r2SCAN+rVV10 on rescaled r2SCAN geometries predicts that diffusion of interstitial O in nickel monoaluminide (NiAl) (Pm-3m) (remark: not checked against measurements) has a classical energy barrier to three-dimensional migration (no ZPE) of 0.05 eV and a 3D diffusion barrier with r2SCAN zero-point correction of 0.03 eV.

PBEsol (partly with r2SCAN force constants) + T-matrix and Boltzmann transport gives P on Zn's site in wurtzite ZnO (P63mc) (charge +3, no free-carrier scattering, averaged over directions) (remark: the same calculation in r2SCAN missed its lab check on dopants that give free carriers; the defect's scattering is probably a little low) a lattice thermal conductivity κL (300 K, 1e17 defects/cm³) of 46.3 W m-1 K-1, a 300 K lattice thermal conductivity at a defect density of 1E18 cm-3 of 45.3 W m-1 K-1, a κL at 300 K with 1 × 10¹⁹ defects/cm³ of 38.9 W m-1 K-1, a κph (T = 300 K, N_def = 1 × 10²⁰ cm⁻³) of 22.3 W m-1 K-1 and a lattice thermal conductivity at 300 K for a defect concentration of 1 × 10²¹ cm⁻³ of 8.65 W m-1 K-1.

ωB97M-V//ωB97X-D3(BJ) predicts that the gas-phase dissociation ZrCpF2 → ZrF2 + Cp (remark: not checked against measurements; a ground state's spin is unsure) has a D_0 of 4.69 eV.

r2SCAN+rVV10//rev-vdW-DF2 predicts that the elementary step SiIOH* → SiOH* + I* on Si-terminated MoSi2(10-11) (hexagonal phase) (remark: the same calculation in rev-vdW-DF2 missed its lab check; the saddle has no imaginary mode on a rigid slab; the barrier may be too low, as DFT didn't follow the whole path) has a forward activation barrier from the adsorbed reactant of 0.36 eV.